Calculated properties

Within r2SCAN meta-GGA, RbTe2O6 (Fd-3m) is found to have a volume-normalized absorption cross section of a small nanosphere in water (400–700 nm) of 7.0 μm²/μm³ and a volume-normalized absorption cross section of a small nanosphere in water (700–1350 nm) of 31 μm²/μm³.
Al4Ir2RhLa (R-3m) was studied in r2SCAN meta-GGA, where its volume-normalized absorption cross section of a small nanosphere in water (400–700 nm) equals 18 μm²/μm³ and its volume-normalized absorption cross section of a small nanosphere in water (700–1350 nm) equals 6.4 μm²/μm³.
Within r2SCAN meta-GGA, V8Nb3Ta (P3m1) is found to have a volume-normalized absorption cross section of a small nanosphere in water (400–700 nm) of 9.5 μm²/μm³ and a volume-normalized absorption cross section of a small nanosphere in water (700–1350 nm) of 2.9 μm²/μm³.
AlPt4Ca2Ge3 (P-4m2) was studied in r2SCAN meta-GGA, where its volume-normalized absorption cross section of a small nanosphere in water (400–700 nm) equals 29 μm²/μm³ and its volume-normalized absorption cross section of a small nanosphere in water (700–1350 nm) equals 5.8 μm²/μm³.
Within r2SCAN+rVV10, BiAu2BaAs (P21/m) is found to have a volume-normalized absorption cross section of a small nanosphere in water (400–700 nm) of 15 μm²/μm³ and a volume-normalized absorption cross section of a small nanosphere in water (700–1350 nm) of 6.4 μm²/μm³.
Ni2Au (Fd-3m) was studied in r2SCAN meta-GGA, where its volume-normalized absorption cross section of a small nanosphere in water (400–700 nm) equals 19 μm²/μm³ and its volume-normalized absorption cross section of a small nanosphere in water (700–1350 nm) equals 4.5 μm²/μm³.
Within r2SCAN meta-GGA, AlPtLu (Pnma) is found to have a volume-normalized absorption cross section of a small nanosphere in water (400–700 nm) of 19 μm²/μm³ and a volume-normalized absorption cross section of a small nanosphere in water (700–1350 nm) of 5.3 μm²/μm³.
Within r2SCAN meta-GGA, Ga7Au3Yb (R-3c) is found to have a volume-normalized absorption cross section of a small nanosphere in water (400–700 nm) of 10 μm²/μm³ and a volume-normalized absorption cross section of a small nanosphere in water (700–1350 nm) of 3.1 μm²/μm³.
SnRu6Hf5 (Immm) was studied in r2SCAN meta-GGA, where its volume-normalized absorption cross section of a small nanosphere in water (400–700 nm) equals 8.9 μm²/μm³ and its volume-normalized absorption cross section of a small nanosphere in water (700–1350 nm) equals 3.2 μm²/μm³.
Ru5Hf4Y (P4/mmm) was studied in r2SCAN meta-GGA, where its volume-normalized absorption cross section of a small nanosphere in water (400–700 nm) equals 12 μm²/μm³ and its volume-normalized absorption cross section of a small nanosphere in water (700–1350 nm) equals 4.4 μm²/μm³.
Ba2AgAl2 (C2/c) was studied in r2SCAN meta-GGA, where its volume-normalized absorption cross section of a small nanosphere in water (400–700 nm) equals 19 μm²/μm³ and its volume-normalized absorption cross section of a small nanosphere in water (700–1350 nm) equals 5.7 μm²/μm³.
Sr2MgIr4Sb3 (P-4m2) was studied in r2SCAN meta-GGA, where its volume-normalized absorption cross section of a small nanosphere in water (400–700 nm) equals 21 μm²/μm³ and its volume-normalized absorption cross section of a small nanosphere in water (700–1350 nm) equals 5.9 μm²/μm³.
Al20Cr2La (Fd-3m) was studied in r2SCAN meta-GGA, where its volume-normalized absorption cross section of a small nanosphere in water (400–700 nm) equals 11 μm²/μm³ and its volume-normalized absorption cross section of a small nanosphere in water (700–1350 nm) equals 2.3 μm²/μm³.
Within r2SCAN meta-GGA, ZrPd2Si (Cmcm) is found to have a volume-normalized absorption cross section of a small nanosphere in water (400–700 nm) of 14 μm²/μm³ and a volume-normalized absorption cross section of a small nanosphere in water (700–1350 nm) of 4.8 μm²/μm³.
Mn4CrNb (F-43m) was studied in r2SCAN meta-GGA, where its volume-normalized absorption cross section of a small nanosphere in water (400–700 nm) equals 11 μm²/μm³ and its volume-normalized absorption cross section of a small nanosphere in water (700–1350 nm) equals 3.6 μm²/μm³.
Within r2SCAN+rVV10, VCoSe4 (Cm) is found to have a volume-normalized absorption cross section of a small nanosphere in water (400–700 nm) of 11 μm²/μm³ and a volume-normalized absorption cross section of a small nanosphere in water (700–1350 nm) of 3.7 μm²/μm³.
Within r2SCAN meta-GGA, RhRu2Ti3 (P4/mmm) is found to have a volume-normalized absorption cross section of a small nanosphere in water (400–700 nm) of 7.3 μm²/μm³ and a volume-normalized absorption cross section of a small nanosphere in water (700–1350 nm) of 4.4 μm²/μm³.
Within r2SCAN meta-GGA, Be8OsMo3 (P3m1) is found to have a volume-normalized absorption cross section of a small nanosphere in water (400–700 nm) of 10 μm²/μm³ and a volume-normalized absorption cross section of a small nanosphere in water (700–1350 nm) of 4.2 μm²/μm³.
Within r2SCAN meta-GGA, ZnAuSc2 (P4/mmm) is found to have a volume-normalized absorption cross section of a small nanosphere in water (400–700 nm) of 21 μm²/μm³ and a volume-normalized absorption cross section of a small nanosphere in water (700–1350 nm) of 8.7 μm²/μm³.
Zn2Ir2RhMgY3 (Amm2) was studied in r2SCAN meta-GGA, where its volume-normalized absorption cross section of a small nanosphere in water (400–700 nm) equals 14 μm²/μm³ and its volume-normalized absorption cross section of a small nanosphere in water (700–1350 nm) equals 4.3 μm²/μm³.
Zn5Ir5La2 (Pmmm) was studied in r2SCAN meta-GGA, where its volume-normalized absorption cross section of a small nanosphere in water (400–700 nm) equals 19 μm²/μm³ and its volume-normalized absorption cross section of a small nanosphere in water (700–1350 nm) equals 4.3 μm²/μm³.
Within r2SCAN meta-GGA, AlPtSr2 (Amm2) is found to have a volume-normalized absorption cross section of a small nanosphere in water (400–700 nm) of 31 μm²/μm³ and a volume-normalized absorption cross section of a small nanosphere in water (700–1350 nm) of 8.6 μm²/μm³.
Within r2SCAN meta-GGA, ZnPt5Te (P4/mmm) is found to have a volume-normalized absorption cross section of a small nanosphere in water (400–700 nm) of 13 μm²/μm³ and a volume-normalized absorption cross section of a small nanosphere in water (700–1350 nm) of 2.2 μm²/μm³.
BiIn (Fm-3m) was studied in r2SCAN+rVV10, where its volume-normalized absorption cross section of a small nanosphere in water (400–700 nm) equals 7.3 μm²/μm³ and its volume-normalized absorption cross section of a small nanosphere in water (700–1350 nm) equals 2.6 μm²/μm³.